r²SCAN+U+rVV10 gives MnSb2F12 (P-1) an E_f of -2.6 eV/atom.

r2SCAN predicts that Ba4Mn3O10 (Cmce) has an E_f of -2.7 eV/atom.

r²SCANh gives tellurium dioxide (P3121) an E_f of -1.0 eV/atom. As measured, TeO2 (P41212) has a formation enthalpy of -77.3 kcal/mol (298 K).

r²SCAN+rVV10 predicts that ThHf2Te6 (R-3) has an E_f of -1.1 eV/atom.

r2SCAN predicts that iron aluminate (I41/amd) has an E_f of -2.7 eV/atom. Measurements on FeAl2O4 (Fd-3m) find a formation enthalpy of -470 kcal/mol (298 K).

r2SCAN gives ZrBeSi (I41md) an E_f of -0.8 eV/atom.

PBE predicts that BaBi2F8 (I222) has an E_f of -2.8 eV/atom.

r²SCAN+rVV10 predicts that NaSnP (P63mc) has an E_f of -0.4 eV/atom.

r2SCAN gives ZrIrSi (P-62m) an E_f of -1.2 eV/atom.

r2SCAN gives SrTiF5 (P212121) an E_f of -3.9 eV/atom.

r²SCAN+U gives alpha-quartz-type ferric phosphate an E_f of -2.2 eV/atom. When FePO4 (P3121) is measured, the formation enthalpy is -2.189 eV/atom (α, 298 K).

r²SCAN+U gives LiPdVO4 (Imma) an E_f of -1.8 eV/atom.

r2SCAN predicts that Y4RhGa12 (Im-3m) has an E_f of -0.7 eV/atom.

r²SCAN+rVV10 gives Ca4PNCl2 (R-3m) an E_f of -1.9 eV/atom.

r2SCAN predicts that cesium hexafluorocobaltate(IV) (Fm-3m) has an E_f of -2.6 eV/atom.

r²SCAN+rVV10 gives KCd2BS4 (I-42m) an E_f of -0.8 eV/atom.